Computed values

crystal  system  method  remark  result
amorphous GaZnO_x (Ga/Zn = 5/1)  O atom (bonded to 2 Ga and 2 Zn at 1.84 to 2.11 Å), defect-free, quenched sample 8  r²SCAN with semicore states  such values missed their lab check; a learned potential made the glass  quadrupole coupling C_Q of ¹⁷O 2.50 MHz
HF/Si(100) at a coverage of 6.8 HF per nm² (starting from the clean p(2×2) buckled-dimer surface)  recoil ejection of H from the surface, kick along the outward normal to the H atom, which has 1 H-Si bond to the surface and lies 1.88 Å below the highest atom, 1.18 nm² cell at 0 K, one trajectory after a recoil of 3.729 eV  r²SCAN molecular dynamics  -  gain in potential energy (at 2.13 fs) 1.15 eV; gain in potential energy (at 4.97 fs) 2.58 eV; gain in potential energy (at 9.29 fs) 3.16 eV; gain in potential energy (at 15.43 fs) 3.40 eV; gain in potential energy (at 23.41 fs) 3.51 eV; gain in potential energy (at 33.91 fs) 3.55 eV